low-density amorphous InGaZnO₄ (5.53 g/cm³), O atom (bonded to 2 In and 2 Zn; 2.68 Å from the defect) at interstitial H (charge -1; as H on metal; nearest metals Zn at 1.7 Å, In at 1.9 Å, Zn at 2.9 Å, In at 2.9 Å and In at 3.4 Å) / LAK on r2SCAN geometries (remark: such values missed their lab check; a learned potential made the glass; usually not the lowest form at this charge) / C_Q(¹⁷O): 1.53 MHz